Simulation summary

PET-OMAD-S (machine-learned potential) predicts that A15 AlV$_3$ has a cell volume per atom of 13.4 A^3/atom.
GGA-PBEsol gives Ge$_2$ZrSnO$_6$ in R3m, No. 160 a reciprocal of the direction-averaged inverse hole effective mass of 1.988 m_e.
Experimentally, SnSe2 (CdI2 type, P-3m1) has a smallest direct gap of 1.97 eV (single crystal, 77 K, allowed direct transitions, optical absorption edge). GW (G₀W₀@PBE) predicts that 4H-stannic selenide has a computed minimum direct energy gap of 0.976 eV.
In the lab, unstrained MnP (Pnma) shows a saturation moment per atom of 0.6 μB (low-temperature saturation value). GGA-PBE predicts that orthorhombic manganese monophosphide in Pnma, No. 62 (under uniaxial strain of +3% in the [010] direction) has a magnetic moment per atom of 0.73 Bohr magnetons per atom.